Simulation summary

| Formula | Symmetry | Functional | Volume [Å³/atom] |
|---|---|---|---|
| CsGd2CuSe3S | Cmcm | r2SCAN+rVV10 | 27 |
| C11H15N5O2 | P-1 | r2SCAN+rVV10 | 9 |